Simulation summary

Formula; Symmetry; Method; Result
monoclinic Mg3Hf2NbN6; C2/m; r2SCAN meta-GGA; "magnitude of e²qQ/h at the Nb site 22.5 MHz; highest pure quadrupole resonance frequency of niobium 3.73 MHz"
cubic CaIrAs; P2_13; r2SCAN meta-GGA; "magnitude of e²qQ/h at the As site 54.0 MHz; highest pure quadrupole resonance frequency of arsenic 27.0 MHz"